Computed values

According to HSE, a vacancy of Ga next to interstitial H in InGaZnO4 in P2/m (with its cations ordered, in its lowest form at each charge) (remark: not checked against measurements) has a relaxation volume in charge state -2 with the Fermi level at the valence band maximum of 2.1 Å3, a trace of the relaxation volume tensor for q = -2, EF at the CBM of -5.3 Å3, a dΔE_f/dε for (001) in-plane biaxial strain (positive in tension), q = -2, εF = 0 at the VBM of -169 meV/% and a linear coefficient of E_f(ε) for uniaxial stress in the [100] direction, ε > 0 in tension, charge state -2, εF at the VBM of -27 meV/%. At the r2SCAN+rVV10 level, the reaction O-H* + RuO4 → O-RuO3(OH)* at a full inhibitor layer of butylphosphonic acid (bound by BuPO3H2 + OH* → PC4H10O3* + H2O; 3.4 per nm²), less one molecule per cell, on amorphous SiO2 with 4.1 OH per nm² (1.45 nm² cell) (remark: not checked against measurements; an unconfirmed saddle; one patch of a glass that a learned potential made; the slab has a lower form) shows a transition-state energy referenced to the reactants at infinite separation of 0.82 eV, a barrier height measured from the adsorbed state of 1.47 eV and a ΔETS = ETS(with inhibitor) − ETS(without inhibitor), best site on each surface of 0.18 eV. According to r²SCAN, SrAu₂Si₂ in I4/mmm (at the r2SCAN equilibrium geometry) has an average carrier speed at the Fermi level of 9.35 ×10⁵ m/s. According to transition-state theory on HSE06-D3(BJ)//r2SCAN+rVV10, the reaction HfI4 → HfI3* + I* (opening one of the surface's Si-Si bonds) on H-passivated Si(100)-2×1 with each dimer atom bonded to one H (supercell area 1.18 nm², p_gas = 10 Pa) (remark: r2SCAN+rVV10 missed its lab check on sticking probabilities; a lower path may exist; with estimated vibrations) has a decadic logarithm of the rate coefficient in s⁻¹ for reaction out of the adsorbed state at 250 °C of -9.2. At the HSE06 + Boltzmann transport with a constant mean free path level, LuNiSn in Pnma (after r2SCAN structural relaxation, unit cell with b < a < c) (remark: not checked against measurements) shows a transverse orbital magnetoresistance Δρ/ρ at Bλ = 100 T nm (averaged over three axes) of 2.2 %, a transverse orbital magnetoresistance Δρ/ρ at Bλ = 1000 T nm (averaged over three axes) of 43 %, an orbital Δρ/ρ (B ∥ I, three-axis average, Bℓ = 100 T nm) of 1.3 % and an orbital Δρ/ρ (B ∥ I, three-axis average, Bℓ = 1000 T nm) of 25 %. According to r2SCAN+rVV10, a surface N atom (bonded to 2 H and Si, and to Zr of the adsorbate; donating an H bond to N; level with the adsorbate-free surface's top heavy atom) beside intact adsorbed ZrCl4 on β-Si3N4(0001) with 6.0 NH2 and 6.0 NH per nm² (coverage 0.67 per nm²) has a shortest N–H bond length of 1.02 Å, a longest N-H bond distance of 1.03 Å, a bonded N–Si distance of 1.80 Å, a length of the N-Zr bond to the adsorbed species of 2.38 Å and a H-bond distance between its own H and the accepting N atom of 1.96 Å. According to r2SCAN + Boltzmann transport with a constant mean free path, Ba₅Ga₅Sn in P6̄m2 (at the r2SCAN equilibrium geometry) (remark: this method missed its lab check; may not be converged) has a 1/(e·abs(mean RH)) at 295 K of 0.709 ×10²² cm⁻³ and a Hall-effect mobility at 295 K per nm of carrier mean free path of 2.30 cm²/Vs. According to r²SCAN, a recoiling O atom in HfO2 (monoclinic baddeleyite structure, axes a < b < c, β = 99°, bonded to 4 Hf, 192-atom cell at 0 K, kicked about 3° off [001], 50° from pointing at a bonded neighbour, on a line that passes 0.2 Å from the O atom 2.6 Å ahead, one trajectory after a recoil of 20.6 eV) (remark: not checked against measurements; may be off, as a trajectory didn't conserve energy well) has a highest potential energy of any trajectory frame, referenced to the ideal crystal of 16.30 eV. At the r2SCAN+rVV10 on rescaled r2SCAN geometries level, vacancy-trapped iodine in iridium in Fm3̄m (I coordinated by 12 Ir, vacancy formation energy included, I referenced to gas-phase I2) (remark: not checked against measurements) shows a solution energy without ZPE correction of 4.62 eV and an energy of solution corrected for zero-point vibrations using r2SCAN frequencies of 4.63 eV. According to r2SCAN + SOC, Rh₆Sn₅B₂ in P6̄2m (at the r2SCAN equilibrium geometry) has an average carrier speed at the Fermi level of 5.63 ×10⁵ m/s. According to r2SCAN+rVV10//rev-vdW-DF2, RuO adsorbed on Ru(0001) already carrying 7.9 O adatoms per square nanometre (in-plane cell area 1.02 nm²) (remark: the same calculation in rev-vdW-DF2 missed its lab check on clean surfaces) has an E_form (ref. Ru(s), H₂O(g), H₂(g)) of 2.70 eV and a ΔE_ads relative to the clean surface (positive = weaker adsorption) of 1.39 eV. At the r²SCAN level, an O atom (bonded to 1 In, 1 Ga and 2 Zn; 2.84 Å from the defect) at interstitial H (charge -1; as H on metal; nearest metals Zn at 1.7 Å, Zn at 1.7 Å, Ga at 2.8 Å, Zn at 3.0 Å and In at 3.1 Å) in amorphous In-Ga-Zn oxide (In:Ga:Zn = 5:1:6) (remark: such values missed their lab check; a learned potential made the glass; usually not the lowest form at this charge) shows a ¹⁷O quadrupole coupling C_Q (eQV_zz/h) of 1.77 MHz and a quadrupolar asymmetry of 0.80. According to RPBE//rev-vdW-DF2, the reaction TiI4* + SiCl3* → TiI3* + SiCl3I* on Si-terminated C49-TiSi2(021) (axes a < c < b) (remark: this method puts whole depositions too far uphill; the surface itself rearranges) has a reaction energy with each species adsorbed separately of 0.35 eV. At the HSE level, Cu on a lattice site in cubic diamond (carbon) (charge -1, spin 1, about C2v symmetry, nucleus: C with 4 C at 1.53 to 1.55 Å, 3.97 Å from the atom with the most spin, mean of 4 alike) shows an A(¹³C) principal value (smallest in magnitude) of 10.7 MHz, a ¹³C hyperfine principal value A2 (intermediate in magnitude) of 10.7 MHz, a ¹³C hyperfine tensor eigenvalue with the largest absolute value of 15.9 MHz and a core-polarization contribution to the ¹³C isotropic hyperfine coupling constant of -1.55 MHz. At the HSE level, the complex formed by an Al monovacancy and C replacing Al in α-alumina in R3̄c (charge 0, spin 1, about C1 symmetry, nucleus: Al with 6 O at 1.81 to 2.05 Å, 4.23 Å from the atom with the most spin) (remark: the ground state is unsure; the isotropic part lacks core polarization) shows an isotropic component of the aluminum-27 hyperfine interaction of -10.7 MHz and a ²⁷Al dipolar hyperfine coupling b (A∥ = a_iso + 2b) of 0.46 MHz. At the ωB97M-V with measured sublimation enthalpies and rev-vdW-DF2's formation energy of the solid level, the reaction RuCp2(g) + 1/3 Si3H8(g) → RuSi(s) + 2 CpH(g) + 1/3 H2(g) (remark: this method missed its lab check) shows a reaction enthalpy at 298 K of -1.34 eV. At the B3LYP-D4/C-PCM level, F⁻-induced Ge–Si bond scission in the SiGe model cluster GeH₂(OH)-SiH₃ in water (1 M etchant, 3 more waters treated explicitly, associative channel) (remark: this method missed its lab check; ωB97M-V's barriers for Ge and SiGe are far above those from measured etch rates) shows a Gibbs free energy at 25 °C of the upper point relative to the lower point (points taken from the ωB97M-V barrier) of 152.4 kJ mol⁻¹. According to RPBE + defect scattering theory, Cu on Si's site in CoSi2 in Fm-3m (remark: not checked against measurements) has a Δρ0/c in the dilute limit of 18.1 μΩ cm per at.%. At the ωB97M-V//ωB97X-D3(BJ) level, the reaction of SiCl(CH₃)₃ with N₂H₄ to form SiCl(CH₃)₂(NHNH₂) and CH₄ in the gas phase (remark: this method missed its lab check on activation energies) shows an activation enthalpy at 298 K relative to the separated reactants on the singlet surface of 213.0 kJ mol⁻¹. According to scalar-relativistic r2SCAN, an isolated Mo⁰–Pb⁰ atom pair (for the lowest state found, signed by the polarity of the lead end) has a μ(R = 2.6 Å) of -1.78 D. At the HSE06 on r2SCAN geometries level, an O atom (bonded to 4 In; 3.21 Å from the defect) at an O vacancy (charge +2; the missing O was bonded to 2 In, 1 Ga and 1 Zn; nearest metals Zn at 2.1 Å, In at 2.4 Å, Ga at 2.5 Å, In at 2.7 Å and Zn at 3.3 Å) in a-In–Ga–Zn–O with cation ratio In:Ga:Zn = 3:1:1 (remark: such values missed their lab check; a learned potential made the glass; includes a lasting rearrangement of the glass; the sign means little, as η is near 1) shows a ¹⁷O quadrupole coupling C_Q (eQV_zz/h) of 2.46 MHz. At the rev-vdW-DF2//r2SCAN+rVV10 level, the reaction SiHCl3(g) → SiHCl2* + Cl* (dissociative adsorption; the two halves go to the two atoms of one dimer) at whichever two nearby dimer atoms give the lowest path (bare Ge and bare Ge) on clean Ge(001) 2×1 (A = 2.56 nm² per surface cell) (remark: r2SCAN+rVV10 missed its lab check on barriers) shows a ΔE‡ (from the adsorbed state) of 0.42 eV, an apparent barrier referenced to separated reactants of 0.04 eV, a reverse barrier of 1.39 eV and an overall barrier height, largest energy difference between any state and a later, higher one of 0.42 eV. According to RPBE, Mn at the Cu/TiN coincidence phase boundary with (111) planes facing each other and Ti-terminated TiN (solute coverage 1 atom per 0.66 nm², 4:3 coincidence cell, 30° rotation, TiN strained -2.4% and -2.4%) (remark: not checked against measurements; an idealized interface, with no sites tried inside the TiN) has a solute segregation energy to the lowest-energy site from a substitutional site in bulk Cu (negative if bound) of -0.04 eV. At the r²SCAN level, Al substituting for Ru at the coincidence interface of RuAl(110) with Ti-terminated TiN(111) (single antisite per 1.64 nm², domain-matched 13:21 in surface cells, rotated 11.3°, residual strain of 1.7% and -1.2% in the TiN) (remark: not checked against measurements; an idealized interface, with no sites tried inside the TiN) shows an energy change on moving the solute from a substitutional site in bulk RuAl to the most stable segregation site of -0.10 eV.